Calculated properties

In<sub>2</sub>S<sub>4</sub>Te [I4/m, tetragonal] by r²SCAN+rVV10 -> mass that the first step takes up as O2 39.5 %
AgCuGa<sub>2</sub>Se<sub>2</sub>Te<sub>2</sub> [C2, monoclinic] by r²SCAN+rVV10 -> mass that the first step takes up as O2 3.3 %
RuAsP [P2/m] by r2SCAN meta-GGA -> mass that the first step takes up as O2 9.7 %
CdAsP [I212121] by r2SCAN meta-GGA -> mass that the first step takes up as O2 25.7 %
AgGaHg<sub>2</sub>Se<sub>4</sub> [I-42m, tetragonal] by r²SCAN+rVV10 -> mass that the first step takes up as O2 2.7 %
AsScTe [Pnma, orthorhombic] by r2SCAN meta-GGA -> mass that the first step takes up as O2 3.2 %
PbSiTe<sub>3</sub> [P-31m, trigonal] by r²SCAN+rVV10 -> mass that the first step takes up as O2 5.2 %